Calculated properties

HSE06 predicts that Mg incorporated on the Hf sublattice (MgHf) in polar orthorhombic HfO₂ in Pca2₁, No. 29 (charge -1, spin 1/2, about C1 symmetry, nucleus: O with 3 Hf at 2.05 to 2.14 Å, 2.83 Å from the atom with the most spin) (remark: this charge is never the stable one; the electron may be partly the host's own) has a ¹⁷O isotropic hyperfine coupling constant of -3.46 MHz, an electron–nuclear dipolar coupling constant T for ¹⁷O (A∥ = A_iso + 2T) of -3.14 MHz, an e²qQ/h for ¹⁷O of -1.08 MHz, a ηQ of 0.76, an integrated spin magnetization in the atom's Voronoi volume of 0.015 electrons and a s contribution to the site's PAW-sphere spin magnetisation of 0.001 electrons.
PBEsol on HSE06 geometries gives the F-Mg pair (FO–MgAl) in α-Al₂O₃ (charge -1, spin 1/2, about C1 symmetry, nucleus: O with 4 Al at 1.86 to 1.99 Å, 1.9 Å from the atom with the most spin) (remark: this charge is never the stable one) a ¹⁷O isotropic hyperfine coupling constant of -69.9 MHz, an electron–nuclear dipolar coupling constant T for ¹⁷O (A∥ = A_iso + 2T) of -2.60 MHz, an e²qQ/h for ¹⁷O of 2.34 MHz and an integrated spin magnetization in the atom's Voronoi volume of 0.028 electrons.
r2SCAN on HSE06 geometries predicts that vanadium (V, which isn't a vacancy) on Zr's site in monoclinic ZrO2 in P21/c (charge -1, spin 1, about C1 symmetry, nucleus: O with 2 Zr at 2.03 to 2.11 Å and 1 V at 2.05 Å, 2.05 Å from the atom with the most spin) (remark: in a test radical the isotropic part was over 25% off the all-electron value) has a ¹⁷O isotropic hyperfine coupling constant of 0.95 MHz and an electron–nuclear dipolar coupling constant T for ¹⁷O (A∥ = A_iso + 2T) of 1.14 MHz.
PBEsol on HSE06 geometries gives the Ti-H pair (Ti_Hf–Hᵢ) in HfZrO₄ in Pc, No. 7 (polar orthorhombic phase, Hf and Zr in alternate (001) planes, charge 0, spin 1/2, about C1 symmetry, nucleus: O with 1 Hf at 2.03 Å, 1 Zr at 2.12 Å, 1 H at 2.14 Å and 1 Ti at 2.15 Å, 2.15 Å from the atom with the most spin) a ¹⁷O isotropic hyperfine coupling constant of 2.91 MHz, an electron–nuclear dipolar coupling constant T for ¹⁷O (A∥ = A_iso + 2T) of -1.35 MHz, an e²qQ/h for ¹⁷O of 1.46 MHz and an integrated spin magnetization in the atom's Voronoi volume of 0.010 electrons.
HSE06 predicts that Na on Mg's site next to Ti on Mg's site in MgO in Fm-3m (charge 0, spin 1/2, about Cs symmetry, nucleus: O with 1 Ti at 1.98 Å, 4 Mg at 2.04 to 2.22 Å and 1 Na at 2.24 Å, 1.98 Å from the atom with the most spin) has a ¹⁷O isotropic hyperfine coupling constant of 2.72 MHz, an electron–nuclear dipolar coupling constant T for ¹⁷O (A∥ = A_iso + 2T) of 0.51 MHz, an e²qQ/h for ¹⁷O of 1.19 MHz, a ηQ of 0.09, an integrated spin magnetization in the atom's Voronoi volume of -0.005 electrons and a Np↑ − Np↓ in the atom's PAW sphere of -0.010 electrons.